First-principles data

the elementary step Mo(NH2)Cl* → Mo(NH2)* + Cl* on β-Mo2N(001) (Mo/N termination) was studied in rev-vdW-DF2, where its stretched Mo-Cl bond length in the TS geometry (bond breaking) equals 3.07 angstrom, its absolute value of the transition-state imaginary frequency, frozen slab equals 88 cm-1, its net Bader charge of the adsorbate at the transition state equals -0.60 e and its ZPE correction to the forward barrier equals -0.02 eV.
the reaction MoOCl4* + SiI3* → MoOCl3* + SiClI3* on Si-terminated tetragonal MoSi2(112) was studied in rev-vdW-DF2 (remark: the surface itself rearranges; a much lower path may exist), where its stretched Mo-Cl bond length in the TS geometry (bond breaking) equals 2.49 angstrom, its Cl-Si separation at the saddle point for the nascent bond equals 2.36 angstrom, its absolute value of the transition-state imaginary frequency, frozen slab equals 44 cm-1, its net Bader charge of the adsorbate at the transition state equals -1.87 e and its ZPE correction to the forward barrier equals -0.02 eV.